According to r2SCAN+rVV10, a surface Zn atom (bonded to 3 O, and to O of the adsorbate; 1.3 Å below the adsorbate-free surface's top heavy atom) beside reacted H2O2 (split into HO2 (on Zn) and H (on O)) on bare a-InGaZnO4 (surface concentration Γ = 0.86 nm⁻²) (remark: one small patch, and a learned potential made the glass; other products may be lower) has a shortest bond length Zn-O of 1.87 Å, a longest bond length Zn-O of 2.04 Å and a bond length Zn-O (to the adsorbate) of 2.15 Å.